DFT results

| Compound | Case | Method | Remark | O 1s core ionization energy (relative to the vacuum level of the surface with no adsorbate, calibrated using one experimental peak) [eV] | EB(O 1s) − EB(substrate O 1s) [eV] |
|---|---|---|---|---|---|
| bare monoclinic HfO2(001) | surface O atom (bonded to H and 2 Hf; donating an H bond to O; level with the adsorbate-free surface's top heavy atom) beside reacted iPrOH (split into C3H7O (on Hf) and H (on O)), coverage 0.95 per nm² | HSE06 ΔSCF on r²SCAN+rVV10 geometries | its lab check passed, but had no case like this; the surface is metastable, as it has a lower form; other products may be lower | 537.28 | 1.24 |
| hydroxylated α-Al2O3(0001) slab carrying 15.3 bridging OH groups per square nanometer of surface | O atom (in C4H10AlO4; bonded to 2 O) of the adsorbed product of the step O-AlMe(OiPr)* + O3 → O-Al(OiPr)(OOOMe)* (earlier: AlMe2(OiPr) monomer binds at O-H and loses Me as CH4), surface concentration Γ = 0.73 nm⁻² | HSE06 ΔSCF on r²SCAN+rVV10 geometries | its lab check passed, but had no case like this; the product may have lower forms; less sure, as electrons probably drifted into a level that the hole pulls down | 538.84 | 4.68 |
| low-cristobalite SiO2 (101) facet terminated by single silanols at 4.9/nm² | O atom (bonded to C and Ta; accepting an H bond from O; one of 5 alike) of intact adsorbed Ta(OMe)5, surface concentration Γ = 0.61 nm⁻² | HSE06 ΔSCF on r²SCAN+rVV10 geometries | its lab check passed, but had no case like this | 536.78 | -1.17 |